DFT results

BaSrCaRuO6 (F-43m) / HSE06 (remark: not the ground state; doubtful: the cell and its end members may not have kept one structure) / energy of mixing from Ba2CaRuO6 and Sr2CaRuO6 in the Fm-3m structure: 3.201 meV/atom